{"compound": "Sr2Pt3Sn", "space_group": "R-3m, rhombohedral", "system": "K_Sr, site fraction 1/8", "method": "r2SCAN+rVV10", "remark": "doubtful: it includes the strain energy of another functional's geometry", "ΔE_sub [eV]": 1.34}